amorphous InGaZnO₄ surface model (OH coverage = 6.9 nm⁻²), band of the O-H stretch of OH bonded to Ga and In (one mode per cell) at the reacting site before the step O-H* + Si(OEt)4 → O-Si(OEt)3* + EtOH, 1.2 nm² cell
functional: GGA-PBEsol
remark: not checked against measurements; one small patch, and a learned potential made the glass; rough, from few k-points
infrared band strength per cell, summed over the two in-plane axes: 37 km/mol

Fe_4 cluster adsorbed on Ti(0001), unreacted with the surface
functional: RPBE
remark: the same calculation in r2SCAN+rVV10 missed its lab check; the slab's magnetism may be an artefact; its magnetic state differs between methods
energy difference between heaped or upright and flat-lying structures (former minus latter): 1.56 eV

amorphous indium gallium zinc oxide with an atomic ratio of In:Ga:Zn = 5:1:6, Zn atom (bonded to 4 O; 3.80 Å from the defect) at an O vacancy holding one H (charge -1; as H on metal; the missing O was bonded to 4 In; nearest metals In at 1.5 Å, In at 2.1 Å, In at 2.2 Å, In at 2.5 Å and Zn at 3.7 Å)
functional: r²SCAN
remark: such values missed their lab check; a learned potential made the glass; it may ionize in a larger cell; metals trap two of the electrons, and in HSE06 such forms are almost never as stable as charge +1
zinc-67 quadrupolar coupling C_Q: 13.6 MHz
quadrupole asymmetry parameter η: 0.68

hafnia in Pca2₁, No. 29, tantalum at the hafnium position neighboring silicon at the hafnium position (TaHf–SiHf), in its lowest form at each charge
functional: HSE
remark: the supercell may bias an open shell's anisotropy; its two charges lie on unlike sites or axes; not checked against measurements
(-1/-2) charge transition level above the VBM at -1.5% hydrostatic volume change: 5.230 eV
(-1/-2) charge transition level above the VBM at +1.5% hydrostatic volume change: 5.080 eV
Fermi level above EV at which the stable charge state changes between -1 and -2, with -2% biaxial strain in the (001) plane: 5.156 eV
Fermi level above EV at which the stable charge state changes between -1 and -2, with +2% biaxial strain in the (001) plane: 5.132 eV
thermodynamic transition level ε(-1/-2) relative to the valence band maximum, uniaxial stress along [100] giving -1% strain: 5.110 eV
thermodynamic transition level ε(-1/-2) relative to the valence band maximum, uniaxial stress along [100] giving +1% strain: 5.186 eV